DFT results

With r2SCAN+rVV10, we obtain for As substituting for S (site 4 of 4) in RbIn5S8 (space group C2/m) (1 in 16) a total spin moment per cell of 1 Bohr magnetons and a maximum atom-resolved spin moment of 0.378 Bohr magnetons.
Calculations on a Se-on-Br substitution in Cs2SCl4Br2 (space group I4/mmm) (1 out of 8) with DFT (PBEsol) yield a total spin moment per cell of 1 Bohr magnetons and a maximum atom-resolved spin moment of 0.435 Bohr magnetons.